{"formula": "monoclinic HfO2", "sg": "P21/c", "case": "S on O's site, on the O site with 3 Hf neighbours at a mean 2.08 Å, net spin 0 μB at charge +6 and 1 μB at charge +5, in a metastable form at charge +6", "xc": "r2SCAN", "remark": "it has rearranged away from the named sites; the same atoms are lower as another defect; one charge is never the lowest (negative U); an unsure charge correction; such energies were too low in their lab check", "vertical PL energy, conduction band electron captured by the defect at q = +6 [eV]": 1.82}